Simulation summary

Compound & Space group & System & Functional & Remark & DOS within ~0.4 eV of EF [states/eV per atom] \\
\hline
LaSbTe & No. 129 & neutral Te-site vacancy (VTe), 24-atom supercell & DFT (PBEsol) & doubtful & 0.290 \\